We ran rev-vdW-DF2 on the CH₃C(CH₂)(O)C(CH₂)CH₂* + O* → CH₃C(CH₂)(O)C(CH)CH₂* + OH* step on the (101̄1) surface of Ru and found that its stretched C-H bond length in the TS geometry (bond breaking) is 1.52 Å, its H-O bond length in the transition state (forming bond) is 1.38 Å, its transition-state imaginary-mode wavenumber with immobile slab atoms, sign dropped is 1564 cm-1, its Q_ads^TS (Bader, net) is -1.78 e and its ZPE correction to Ea,fwd is -0.18 eV.

When the CH₃N(CH₂)CH₂* + O* → CH₃N(CH)CH₂* + OH* step on the (110) surface of Mo is calculated with rev-vdW-DF2, the stretched C-H bond length in the TS geometry (bond breaking) is 1.53 Å, the H-O bond length in the transition state (forming bond) is 1.22 Å, the transition-state imaginary-mode wavenumber with immobile slab atoms, sign dropped is 1402 cm-1, the Q_ads^TS (Bader, net) is -1.73 e and the ZPE correction to Ea,fwd is -0.13 eV.

When the reaction CH3C(O)CHC(CH2)O* + O* → CH2C(O)CHC(CH2)O* + OH* on Rh(211) is calculated with rev-vdW-DF2 (remark: the barrier may be too low, as DFT didn't follow the whole path), the stretched C-H bond length in the TS geometry (bond breaking) is 1.49 Å, the H-O bond length in the transition state (forming bond) is 1.15 Å, the transition-state imaginary-mode wavenumber with immobile slab atoms, sign dropped is 973 cm-1, the Q_ads^TS (Bader, net) is -1.29 e and the ZPE correction to Ea,fwd is -0.13 eV.

When the reaction CHCHCHCHC* → CCHCHCHC* + H* on Ir(211) is calculated with rev-vdW-DF2, the stretched C-H bond length in the TS geometry (bond breaking) is 1.38 Å, the transition-state imaginary-mode wavenumber with immobile slab atoms, sign dropped is 540 cm-1, the Q_ads^TS (Bader, net) is -0.58 e and the ZPE correction to Ea,fwd is -0.13 eV.

When the decomposition of surface-bound CH₂NCH to surface-bound CH₂NC and hydrogen adatom on Cu(111) is calculated with rev-vdW-DF2, the stretched C-H bond length in the TS geometry (bond breaking) is 1.45 Å, the transition-state imaginary-mode wavenumber with immobile slab atoms, sign dropped is 528 cm-1, the Q_ads^TS (Bader, net) is -0.52 e and the ZPE correction to Ea,fwd is -0.21 eV.

We ran rev-vdW-DF2 on the elementary step cyclo[CH₂CH₂CH₂CH₂CHCH]* ⟶ cyclo[CH₂CH₂CH₂CHCHCH]* + H* on the Si-terminated (111) facet of TiSi₂ in the C54 structure and found that its stretched C-H bond length in the TS geometry (bond breaking) is 1.54 Å, its transition-state imaginary-mode wavenumber with immobile slab atoms, sign dropped is 1036 cm-1, its Q_ads^TS (Bader, net) is -0.57 e and its ZPE correction to Ea,fwd is -0.19 eV.

When the reaction (CH3)3CN* → CH3C(CH2)(CH3)N* + H* on Si-terminated tetragonal MoSi2(112) is calculated with rev-vdW-DF2, the stretched C-H bond length in the TS geometry (bond breaking) is 1.47 Å, the transition-state imaginary-mode wavenumber with immobile slab atoms, sign dropped is 1356 cm-1, the Q_ads^TS (Bader, net) is -1.80 e and the ZPE correction to Ea,fwd is -0.17 eV.

We ran rev-vdW-DF2 on splitting of chemisorbed CH₃CH₂CH₃ into adsorbed CH₃CH₂CH₂ and a hydrogen adatom on Si-terminated NiSi₂(111) and found that its stretched C-H bond length in the TS geometry (bond breaking) is 1.47 Å, its transition-state imaginary-mode wavenumber with immobile slab atoms, sign dropped is 1253 cm-1, its Q_ads^TS (Bader, net) is -0.32 e and its ZPE correction to Ea,fwd is -0.15 eV.

When the CNC(CH₃)NC* + O* → CNC(CH₂)NC* + OH* step on the (0001) surface of Co is calculated with rev-vdW-DF2, the stretched C-H bond length in the TS geometry (bond breaking) is 1.50 Å, the H-O bond length in the transition state (forming bond) is 1.18 Å, the transition-state imaginary-mode wavenumber with immobile slab atoms, sign dropped is 1313 cm-1, the Q_ads^TS (Bader, net) is -1.81 e and the ZPE correction to Ea,fwd is -0.15 eV.